## Ga2SiS (space group I-42d), (110) surface, 11.7 Å film
BEEF-vdW results
theoretical band gap: 1.12 eV

## RhTiGe, (11-20) film, thickness t ≈ 9 Å (ordered-cell indices), Cu substitution at the outermost Rh sites
hybrid DFT (HSE06) results
theoretical band gap: 0.00 eV

## Mg₂Ca₆O (space group Fm3̄m, no. 225), (1 1 1) surface, 11.7 Å thick layer
DFT (PBEsol) results
theoretical band gap: 0.00 eV

## CuAg₃ (space group P4/nmm, no. 129)
DFT (PBEsol) results
theoretical band gap: 0.00 eV

## Hf4ZnGa (space group P4/mcc), (101) surface, 4.0 Å film
DFT (r2SCAN) results
theoretical band gap: 0.00 eV

## SrPo (space group Fm-3m)
DFT (r2SCAN) results
theoretical band gap: 2.01 eV

## ZnCu₂Br₄ (space group I4̄2m, no. 121), (1 0 1) surface, 10.0 Å thick layer
DFT (PBEsol) results
theoretical band gap: 1.76 eV

## KMgSbCl6 (space group P312), (11-20) surface, 10.0 Å film
HISS results
theoretical band gap: 4.61 eV